Compound  Space group  System  Theory  Remark  Result  observed
Ag5Si (silver silicide)  Amm2, no. 38  +3% uniaxial strain along [100]  PET-MAD-S 1.6 (machine-learned potential)  -  strain-induced change in total energy 4.740 meV/atom; longitudinal stress in uniaxial tension (+) or compression (−) 2.784 GPa  -
Zr2FeIn3 intermetallic  P63/mmc, no. 194  -  PBEsol  not the ground state  net spin moment 0.40 μB/atom  -
Ga4AsSb3  I-42m  -  CAM-B3LYP  -  calculated band gap 2.82 eV  GaAs0.25Sb0.75 (alloy, F-43m): band gap = 0.68 eV (polycrystal, 300 K, optical)
α-Y2Si2O7  -  -0.5% uniaxial strain along [001]  rev-vdW-DF2  -  calculated smallest direct gap 4.959 eV  -
Ir7Cd intermetallic  Fm-3m, no. 225  -  PBEsol  -  Voigt–Reuss–Hill shear modulus 173.8 GPa; polycrystalline Young's modulus (Hill) 444.3 GPa; stiffness matrix element C11 494.9 GPa; stiffness matrix element C12 253.5 GPa; stiffness matrix element C44 221.8 GPa; Poisson's ratio (Voigt–Reuss–Hill average) 0.278  -
Hg2Zn2STe3  R3m, no. 160  -  PBEsol  -  atomic volume 28.8 A^3/atom  -
FeZnSn2O6  R3  -  PBEsol+DMFT  -  maximum long-time d-shell magnetic moment in the paramagnetic phase 3.860 μB; largest instantaneous d-shell magnetic moment 3.880 μB  -
Hf4BP3  Pm-3m, no. 221  -  vdW-DF3-opt1  -  formation enthalpy -1.10 eV per atom  -
Zr3PdSi3 (zirconium palladium silicide)  C2/m, no. 12  +1.5% biaxial strain in the (001) plane  r2SCAN  -  distance from Pd to its farthest first-shell neighbor 2.514 Å; ε_zz (z normal to the (001) plane) -1.082 %  -
CrSi2-type WAl2  -  -  PET-MAD-S 1.6 (machine-learned potential)  -  atomic volume 15.1 A^3/atom  -
CoNi6AgAl8  Cmmm  -  r2SCAN  -  net spin moment 0.06 μB/atom  -
Ta4CdC3 (tantalum cadmium carbide)  P63/mmc, no. 194  -  BEEF-vdW  -  mean density of states in a window of roughly ±0.4 eV centred on E_F 0.292 states/eV per atom  -
C8H4As2  P21/c, no. 14  at 4 GPa  optB88-vdW  -  atomic volume 11.6 A^3/atom  -
SrTiH4 (strontium titanium hydride)  R-3m, no. 166  -  PBEsol+DMFT  -  maximum long-time d-shell magnetic moment in the paramagnetic phase 0.664 μB; largest instantaneous d-shell magnetic moment 1.794 μB; quasiparticle mass enhancement 1/Z 1.767  -
Pb2Li2STeF2  P4mm, no. 99  -  LDA  -  electron effective mass m* 0.27 m₀  -
Ti3Nb3Ge4 (titanium niobium germanide)  Amm2, no. 38  -1% biaxial strain in the (001) plane  r2SCAN  -  atomic volume 16.1 A^3/atom  -
PdPt2Sb2 (palladium platinum antimonide)  R-3m, no. 166  -2% uniaxial strain along [11-20]  SevenNet-0 (machine-learned potential)  -  strain-induced change in total energy 0.010 meV/atom; longitudinal stress in uniaxial tension (+) or compression (−) -0.071 GPa  -
Sc3Fe2Mn6Ni intermetallic  R-3m, no. 166  -  PBEsol  -  atomic volume 12.9 A^3/atom  -
La4PtZn2Pd  Pmm2  -  PET-OMat-S (machine-learned potential)  -  atomic volume 26.6 A^3/atom  -
Fe2Ru9Cu intermetallic  P4/mmm, no. 123  -  LDA  -  net spin moment 0.00 μB/atom  -
C4O2Se4  P21/c, no. 14  at 3 GPa  PET-OMAD-S+D3(BJ) (machine-learned potential)  -  atomic volume 15.1 A^3/atom  -
BeK2F4 (beryllium potassium fluoride)  I-42m, no. 121  -  r2SCAN  -  formation enthalpy -3.20 eV per atom  -
C4HAs5  P21/c, no. 14  -  rVV10  -  atomic volume 16.9 A^3/atom  -
Pb4HgS3Se2  I4mm, no. 107  -  PBEsol  -  mean density of states in a window of roughly ±0.2 eV centred on E_F 0.103 states/eV per atom  -
CTe2  Pbcn, no. 60  -  HSE06+D3  doubtful  electron effective mass m* 0.74 m₀  -
V3Cu  Pm-3m  -  PET-OMAD-S (machine-learned potential)  -  formation enthalpy 0.11 eV per atom  -
Ta5Mn4Ni intermetallic  P4/mmm, no. 123  at 12 GPa  r2SCAN  -  calculated band gap 0.00 eV  -
GeF4  C2/c  -  vdW-DF-cx  -  electron effective mass m* 0.80 m₀  -
Ta2MoO8  Cmm2  at 15 GPa  GLLB-SC  -  hole conductivity effective mass (directional harmonic mean) 2.308 m₀  -
ScCoC (scandium cobalt carbide)  P42/mmc, no. 131  spins ferromagnetic  r²SCAN-L  doubtful  largest local spin magnetic moment μ_spin 0.525 μB  -
IrAlF6 (iridium aluminum fluoride)  R-3, no. 148  -  PET-OMat-S (machine-learned potential)  without LO-TO splitting  highest phonon wavenumber at q = 0 (without LO–TO splitting) 641 cm-1  -
Ti4CoHg3 intermetallic  P4/mmm, no. 123  -  HSE06  -  atomic volume 17.4 A^3/atom  -